DFT results

MS-PBEl run on YB4 in P4/mbm finished: DOS within ~0.4 eV of E_F = 0.108 states/eV per atom
rVV10 run on Zr2TaNbTe8 in P-3m1, neutral point defect V_Zr, 36-atom simulation cell, with respect to the elemental phases finished: formation enthalpy = 4.24 eV
r2SCAN-L run on TaWMo14 in P4/mmm, neutral point defect Ta_Mo (site 5 of 5), 32 atoms per supercell finished: DOS within ~0.4 eV of E_F = 0.557 states/eV per atom
PBEsol run on β1-K2ThF6, neutral point defect V_F (10-fold site), 27 atoms per supercell finished: total spin magnetic moment of the cell = 1 μB, maximum spin magnetic moment on a single atom = 0.112 μB
r²SCAN run on La2Ni2Ga in P4/mbm finished: DOS within ~0.4 eV of E_F = 0.684 states/eV per atom
HSE06 run on Co3Ga2Al2 in R-3m, (0001) surface, 12.8 Å film (remark: doubtful: it includes the strain energy of another functional's geometry) finished: surface energy per unit area = 1.55 J m-2
r²SCAN run on La2FeCoCGe2 in Cm, (010) slab, 6.0 Å thick film finished: DOS within ~0.2 eV of E_F = 0.796 states/eV per atom
HSE06 run on KTl in Cmce finished: computed width of the largest electronic gap close to E_F = 0.353 eV, computed energy separation between the highest filled and lowest empty states = 0.353 eV
MACE-MPA-0 (machine-learned potential) run on YSc4O in Cmcm, point defect Ta_Y, substituted fraction x = 1/4 finished: substitutional energy = -0.04 eV
r²SCAN run on orthorhombic PtSi in Pnma, point defect Li_Pt, substituted fraction x = 1/16 finished: substitutional energy = 1.02 eV
HSE06 run on In2TeS, sheet finished: computed width of the largest electronic gap close to E_F = 1.675 eV, computed energy separation between the highest filled and lowest empty states = 1.675 eV
r²SCAN run on Ca2SnGeTe4 in P2/m finished: lattice parameter a = 7.714 Å, b-axis lattice constant = 4.448 Å, c = 7.774 Å
PBEsol run on Co3NiAl3 in R3m, (11-20) slab, 6.6 Å thick film finished: surface energy per unit area = 1.89 J m-2
N12 run on NiAuSn3 in P21/c, (110) slab, 9.2 Å thick film finished: DOS within ~0.2 eV of E_F = 0.379 states/eV per atom
LDA run on MoSeTe in Pnnm, 2D form, 2 layers thick finished: valence band maximum below the vacuum level = 5.28 eV
r²SCAN run on Y3InN2 in P63/mmc, point defect Lu_Y (3-fold site), substituted fraction x = 1/18 finished: substitutional energy = -0.11 eV
HSE06 run on Ta4AgAu in P1 (remark: doubtful: it includes the strain energy of another functional's geometry) finished: ΔH_mix relative to Ta2Au (C2/m) and Ta2Ag (C2/m) = -0.117 meV per atom
optB86b-vdW run on HfVCo4 in F-43m finished: DOS within ~0.4 eV of E_F = 1.644 states/eV per atom, spin polarization ratio near the Fermi energy = -2.86 %, maximum spin magnetic moment on a single atom = 0.248 μB
PET-OMAD-S (machine-learned potential) run on BaBi4O6Cl2 in I4/mmm, point defect Br_Cl, substituted fraction x = 1/4 (remark: doubtful: it includes the strain energy of another functional's geometry) finished: substitutional energy = 0.24 eV
HSE06 run on YCuF6 in R-3, neutral point defect O_i, 32-atom simulation cell, with respect to the elemental phases (remark: doubtful: it includes the strain energy of another functional's geometry) finished: formation enthalpy = 2.61 eV
PET-OMAD-S (machine-learned potential) run on Ge2Sb4SeTe7 in Pm, neutral Sb-on-Ge antisite (site 1 of 2), 28-atom cell, from the pure elements (remark: doubtful: it includes the strain energy of another functional's geometry) finished: formation enthalpy = 0.01 eV
LDA run on YCuAl2 in C2/m, neutral point defect V_Y (20-fold site), 36-atom simulation cell, with respect to the elemental phases (remark: doubtful: it includes the strain energy of another functional's geometry) finished: formation enthalpy = 4.03 eV
PBEsol run on La3Ru2 in R-3c, neutral La vacancy, 30-atom cell finished: DOS within ~0.4 eV of E_F = 0.768 states/eV per atom
r²SCAN run on Fe5C2 in C2/c, (001) surface, 4.9 Å film (remark: doubtful) finished: WF = 4.16 eV
vdW-DF-C09 run on MgMnCo3O8 in C2, neutral point defect Mn_i, 26 atoms per supercell finished: total spin magnetic moment of the cell = 10.94 μB, maximum spin magnetic moment on a single atom = 3.484 μB
PBEsol run on K2Pb2Ge2O7 in P-3 finished: bulk elastic modulus = 41 GPa
N12 run on NiSbTe in P213, (001) slab, 12.5 Å thick film finished: WF = 4.22 eV
PET-OMat-S (machine-learned potential) run on GaAl2AsSb2 in Cm (remark: without LO-TO splitting) finished: ω_max(Γ) = 330 cm⁻¹
PBEsol run on alpha-Nb2C in Pnma, point defect Sc_Nb (site 2 of 2), substituted fraction x = 1/16 finished: substitutional energy = 0.56 eV
HSE06 run on Ca4PBr5 in C2/m, point defect Sb_P, substituted fraction x = 1/4 finished: computed width of the largest electronic gap close to E_F = 2.752 eV, computed energy separation between the highest filled and lowest empty states = 2.752 eV
WC run on YScAlInN4 in P2/m, neutral point defect Sc_Al, 32-atom simulation cell, with respect to the elemental phases (remark: doubtful: it includes the strain energy of another functional's geometry) finished: formation enthalpy = -1.85 eV
HSE06 run on Cu2HfS3 in P21/m, (100) slab, 18.1 Å thick film finished: conduction band minimum below the vacuum level = 4.06 eV